HSE06+D3(BJ) gives a neutral S-on-Sn antisite (site 2 of 2) in ordered TaSnS3.5Se0.5 (#156) (48-atom cell, from the pure elements) (remark: doubtful: it includes the strain energy of another functional's geometry) a formation energy of 3.41 eV.